DFT results

| crystal | case | functional | remark | peak energy of the O K-edge absorption (5th of 5 peaks) [eV] |
|---|---|---|---|---|
| underdense amorphous InGaZnO4 of density 5.24 g/cm³ | O atom (neighbours Zn at 1.97 Å (which has 4 O), In at 2.07 Å (6 O), In at 2.14 Å (5 O)), undefected host, quenched structure no. 3, broadening width 1 eV, energies corrected to reproduce the experimental peak in ZnO | r2SCAN with a full core hole | such values missed their lab check; a learned potential made the glass | 547.3 |
| amorphous In-Ga-Zn-O (In:Ga:Zn = 2:1:2) | O atom (of a hydroxyl; neighbours Zn at 2.11 Å (which has 4 O), In at 2.28 Å (5 O), In at 2.48 Å (5 O); H at 0.982 Å; 0.98 Å from the defect) at interstitial H (charge +1; as a hydroxyl; nearest metals In at 2.5 Å, Zn at 2.7 Å, In at 2.8 Å, Ga at 2.9 Å and In at 3.1 Å), spectral broadening 1 eV, measured ZnO peak used as the energy calibration standard | LAK with a full core hole on r2SCAN geometries | such values missed their lab check; a learned potential made the glass | 547.1 |
| amorphous In-Ga-Zn-O (In:Ga:Zn = 3:1:2) | O atom (neighbours Zn at 1.90 Å (which has 4 O), In at 2.05 Å (5 O), In at 2.06 Å (6 O)), undefected host, quenched structure no. 1, broadening width 1 eV, energies corrected to reproduce the experimental peak in ZnO | r2SCAN with a full core hole | such values missed their lab check; a learned potential made the glass | 544.6 |
| amorphous In-Ga-Zn-O (In:Ga:Zn = 1:2:1) | O atom (neighbours Ga at 1.96 Å (which has 5 O), In at 2.07 Å (5 O), In at 2.12 Å (6 O); 3.97 Å from the defect) at an O vacancy (charge 0; the missing O was bonded to 2 Ga and 1 Zn; nearest metals Zn at 1.6 Å, Ga at 1.6 Å, Ga at 1.6 Å, Ga at 3.1 Å and Ga at 3.3 Å), spectral broadening 1 eV, measured ZnO peak used as the energy calibration standard | r2SCAN with a full core hole | such values missed their lab check; a learned potential made the glass | 546.1 |